When wurtzite GaN doped with 33.3% Gd on the cation sites ((0001) film, equibiaxial strain +2%, one SQS realization, cell contents Ga₃₂Gd₁₆N₄₈) is calculated with r2SCAN+rVV10, the average in-plane normal stress, (σ_1 + σ_2)/2, tension positive is 4.5 GPa. We ran r2SCAN+rVV10 on Ca-doped, O-deficient tetragonal Hf₀.₅Zr₀.₅O₂ (P42/nmc) with Ca on 6.25% of cation sites and compensating vacancies on 3.12% of O sites (coherent with the (001) plane of the polar phase at 0% biaxial strain, in its own most stable orientation, one SQS supercell (Hf₁₅Zr₁₅Ca₂O₆₂)) (remark: the tetragonal cell is distorted, and is tetragonal only on average) and found that its average in-plane normal stress, (σ_1 + σ_2)/2, tension positive is 1.2 GPa.